Computed values

compound	symmetry	system	measured	method	remark	enthalpy of formation [eV atom⁻¹]
KTlTeCl6	P4_2/mmc	-	-	PET-OMat-S (machine-learned potential)	-	-1.2
Cd2Sn2S3Te	P3m1	-	-	GGA-PBEsol	-	-0.4
CaZnO2	R3m	R3m order with 38% unlike pairs	-	LDA	doubtful: it includes the strain energy of another functional's geometry	-2.5
Ge3SiO8	C2/m	-	-	SevenNet-l3i5 (machine-learned potential)	-	-1.8
antiperovskite Sc3InN	Pm-3m	-	-	GGA-PBEsol	-	-1.2
Pb4GeSn3	P2	-	-	GGA-PBEsol	-	0.2
TiCrCo4	F-43m	-	-	GGA-PBE	-	-0.1
orthorhombic barium metatitanate	-	-	BaTiO3 (P4mm): formation enthalpy -1659.8 kJ/mol (298 K)	LDA	-	-3.5